First-principles data

[rVV10] MnFeSSe (space group Pmm2) (remark: doubtful): average DOS within approximately ±0.2 eV of the Fermi level = 0.658 states/eV per atom, mean Fermi speed = 1.661 10⁵ m/s, spin polarization near EF = -23.57 %, largest atomic spin magnetic moment = 2.586 Bohr magnetons
[vdW-DF-cx] Al3Ag (space group C2/m): average DOS within approximately ±0.2 eV of the Fermi level = 0.365 states/eV per atom